Computed values

AlHMe2 adsorbed on bare cubic TaN(100), distorted, coverage 0.65 per nm², intact by rev-vdW-DF2 (remark: the thin slab distorts; the surface is metastable, as it has a lower form) → min. d(H–Ta), adsorbate H to surface Ta 1.94 Å